Computed values

With r2SCAN, we obtain for Ti3Rh5 on AlP(001) an interface energy of 0.93 J/m².

With r2SCAN, we obtain for the aluminum antimonide (001)/gadolinium diboride interface an interface energy of 0.55 J/m².